DFT results

wurtzite-type ZnO with beryllium substituted on 8.33% of the cation sites, (0001) film, equibiaxial strain +3%, one SQS realization (Zn₄₄Be₄O₄₈), lowest unconstrained path found for polarization switching in 48 f.u. by HSE06 on r2SCAN+rVV10 geometries → calculated bandgap energy (at the transition state) 2.84 eV
antipolar o-ZrO₂ (Pbca) with Ti substituted at 12.5% of the cation sites, film constrained in plane to the (111) net of the polar phase, biaxially strained by 0%, own lowest-energy orientation, alloy modeled by one Zr₂₈Ti₄O₆₄ SQS by r2SCAN (remark: not checked against measurements) → calculated bandgap energy (counting any defect levels) 3.28 eV
rs-AlN doped with 2.08 cation% Ti and 2.08 anion% C, no applied stress, one SQS realization with cell contents Al₄₇TiCN₄₇ by HSE06 on r2SCAN+rVV10 geometries (remark: this method missed its lab check) → calculated bandgap energy (counting any defect levels) 3.58 eV
wurtzite GaN alloyed with Li and Zr at 12.5% and 25% of the cation sites, respectively, fully relaxed, one Ga₃₀Zr₁₂Li₆N₄₈ SQS, lowest unconstrained polarization switching pathway found for 48 f.u. by HSE06 on r2SCAN+rVV10 geometries → calculated bandgap energy (at the transition state) 2.77 eV
AlN in the zinc blende structure with magnesium occupying 18.8% of the cation sites and compensating vacancies at 6.25% of the nitrogen sites, no applied stress, one SQS realization with cell contents Al₃₉Mg₉N₄₅ by r2SCAN+rVV10 (remark: the same calculation in HSE06 missed its lab check) → calculated bandgap energy (counting any defect levels) 1.38 eV
wurtzite GaN with Li on 12.5% of the cation sites and Hf on 25% of the cation sites, stress-free, one quasi-random Ga30Hf12Li6N48 cell, uniform polarization reversal through the layered hexagonal structure by HSE06 on r2SCAN+rVV10 geometries → calculated bandgap energy (at the transition state) 2.56 eV
Ruddlesden-Popper Sr5Ti4O13 with 2 La for Sr and 2 Na for Sr in 2 formula units, lowest arrangement found, stress-free, space group Cc by PBEsol (remark: not checked against measurements; its symmetry isn't settled) → calculated bandgap energy 1.99 eV
h-BN-like GaN with 8.33% Cr substitution on the cation sublattice, layers constrained to be planar, no applied stress, one SQS realization with cell contents Ga₄₄Cr₄N₄₈ by PBEsol (remark: the same calculation in HSE06 missed its lab check) → calculated bandgap energy (counting any defect levels) 0.14 eV
a parallel bilayer of GaSe in AbbA BccB stacking, under a vertical pressure of 4 GPa, sites lettered from the bottom, anions in capitals by r2SCAN+rVV10 (remark: not checked against measurements) → calculated bandgap energy 1.78 eV
bilayer InS (GaSe type), antiparallel, AbbA CbbC, anion positions in capital letters, lowest atomic plane first by rev-vdW-DF2 with spin-orbit coupling (remark: not checked against measurements) → calculated bandgap energy 1.25 eV
tetragonal (P42/nmc) HfO2 with Li on 6.25% of the cation sites and compensating vacancies on 4.69% of the O sites, stress-free, one quasi-random Hf30Li2O61 cell by HSE06 (remark: not checked against measurements; the tetragonal cell is distorted, and is tetragonal only on average) → calculated bandgap energy (counting any defect levels) 5.87 eV
wurtzite GaN alloyed with Be and Sn at 25% and 25% of the cation sites, respectively, zero external stress, single Ga₂₄Be₁₂Sn₁₂N₄₈ SQS cell, concerted ferroelectric switching via layered hexagonal geometry by HSE06 on r2SCAN+rVV10 geometries → calculated bandgap energy (at the transition state) 1.32 eV
polar orthorhombic (Pca21) Hf0.5Zr0.5O2 with La on 6.25% of the cation sites and Ta on 6.25% of the cation sites, clamped to the polar phase's (001) plane at -2% biaxial strain, in its own lowest orientation, one quasi-random Hf14Zr14La2Ta2O64 cell by r2SCAN+rVV10 (remark: not checked against measurements) → calculated bandgap energy (counting any defect levels) 4.11 eV
orthorhombic Pbcn Hf₀.₅Zr₀.₅O₂, film constrained in plane to the (011) net of the polar phase, biaxially strained by +2%, own lowest-energy orientation, alloy modeled by one Hf₁₆Zr₁₆O₆₄ SQS by LDA (remark: not checked against measurements) → calculated bandgap energy 4.53 eV
perovskite-phase CaTiO₃ with 2 gadolinium substituted for calcium and 1 calcium vacancy for every 8 formula units, cell relaxed to zero stress, most favorable configuration found, in space group Pm by DD-PBE0 on r2SCAN+rVV10 geometries (remark: not checked against measurements; 4f levels left out) → calculated bandgap energy 4.03 eV
non-polar orthorhombic (Pbcn) HfO2 with Se on 3.12% of the anion sites, supercell of Hf₃₂O₆₂Se₂, σij = 0 for all components by HSE06 on r2SCAN+rVV10 geometries (remark: not checked against measurements) → calculated bandgap energy (counting any defect levels) 4.00 eV
HfS₂ under PtSSe (S-Pt-Se from the bottom), AbC AcB-stacked bilayer, stacking sequence read from the bottom up, capital letters denote anions, lattice-matched by strain by LDA (remark: not checked against measurements) → calculated bandgap energy 0.68 eV
monoclinic (P21/c) Hf0.25Zr0.75O2 with Al on 6.25% of the cation sites and compensating vacancies on 1.56% of the O sites, stress-free, one quasi-random Zr23Hf7Al2O63 cell by HSE06 (remark: not checked against measurements) → calculated bandgap energy (counting any defect levels) 5.37 eV
Hf₀.₅Zr₀.₅O₂:La,P (6.25 and 6.25 cat%, respectively) in the monoclinic P21/c phase, no applied stress, one SQS realization with cell contents Hf₁₄Zr₁₄La₂P₂O₆₄ by HSE06 on r2SCAN+rVV10 geometries (remark: not checked against measurements) → calculated bandgap energy (counting any defect levels) 5.22 eV
HfSe₂ under HfSSe (Se-Hf-S from the bottom), AbC AcB-stacked bilayer, stacking sequence read from the bottom up, capital letters denote anions, lattice-matched by strain by r2SCAN+rVV10 (remark: not checked against measurements) → calculated bandgap energy 0.77 eV
wurtzite GaN alloyed with Ca and Zr at 16.7% and 16.7% of the cation sites, respectively, (0001) film, equibiaxial strain +2%, one SQS realization (Ga₃₂Ca₈Zr₈N₄₈), lowest unconstrained path found for polarization switching in 48 f.u. by HSE06 on r2SCAN+rVV10 geometries → calculated bandgap energy (at the transition state) 2.32 eV
AbA–BcB stacking of bilayer WSSe with its Se-W-S sheets in Se-to-Se contact, anion sites in capitals, lowest plane first, at a biaxial strain of -4% by HSE06 on r2SCAN+rVV10 geometries (remark: not checked against measurements) → calculated bandgap energy 1.95 eV
ZrO₂ (polar orthorhombic Pca2₁) doped with La on 6.25% of the cation sublattice and charge-balanced by vacancies on 1.56% of O sites, (111) film, equibiaxial strain 0%, one SQS realization (Zr₃₀La₂O₆₃), lowest unconstrained path found for polarization switching in 32 f.u. by HSE06 on r2SCAN+rVV10 geometries → calculated bandgap energy (at the transition state) 5.17 eV
monolayer HfSe2 on a polar monolayer of α-In2Se3-type In2Te3, 2×2 on √3×√3 cells, rotated by 30°, the polar layer strained to fit, the polar layer's dipole away from HfSe2, which lies on its sixfold side by optB86b-vdW (remark: not checked against measurements) → calculated bandgap energy 0.47 eV